{"compound": "WMoTe2Se2", "space_group": "#156", "method": "hybrid DFT (HSE06)", "computed E_g (direct) [eV]": 0.63, "computed energy gap including spin-orbit interaction [eV]": 0.33, "computed lowest direct energy gap with spin–orbit effects [eV]": 0.33}
{"compound": "HfNbGa", "space_group": "#129", "method": "DFT (r2SCAN)", "orbital-resolved DOS at E_F for Hf 5d (eV⁻¹ per Hf atom)": 0.92, "orbital-resolved DOS at E_F for Nb 4d (eV⁻¹ per Nb atom)": 0.91, "orbital-resolved DOS at E_F for Ga 4s (eV⁻¹ per Ga atom)": 0.014, "orbital-resolved DOS at E_F for Ga 4p (eV⁻¹ per Ga atom)": 0.22}
{"compound": "C9H16N2O3", "space_group": "P-1", "method": "r²SCAN+rVV10", "E_hull [meV/atom]": 127, "E_coh [eV atom⁻¹]": 4.50, "volumetric mass density [g/cc]": 1.37}
{"compound": "C6H7Br4NTi", "space_group": "P21/c", "method": "r²SCAN+rVV10", "Bader partial charge averaged over N sites [e]": -1.39, "Bader partial charge averaged over H sites [e]": 0.08, "Bader partial charge averaged over Ti sites [e]": 1.93, "Bader partial charge averaged over C sites [e]": 0.16, "Bader partial charge averaged over Br sites [e]": -0.51}
{"compound": "YAg3F7", "space_group": "#8", "method": "DFT (r2SCAN)", "computed energy gap [eV]": 0.00}
{"compound": "Ca5Ag4Al", "space_group": "#123", "method": "DFT (r2SCAN)", "imaginary part of the interband dielectric function at 0.5 eV": 48, "imaginary part of the interband dielectric function at 0.75 eV": 25, "imaginary part of the interband dielectric function at 1 eV": 9.1, "imaginary part of the interband dielectric function at 1.25 eV": 6.9, "imaginary part of the interband dielectric function at 1.5 eV": 6.8, "imaginary part of the interband dielectric function at 2 eV": 6.9}
{"compound": "Ca4AgGa3", "space_group": "Pmm2", "method": "DFT (r2SCAN)", "wavelength of the dip in reflectivity [nm]": 480, "reflectance at the dip [%]": 52}
{"compound": "MgScGaS4", "space_group": "Imma", "method": "DFT (r2SCAN)", "compression modulus [GPa]": 83}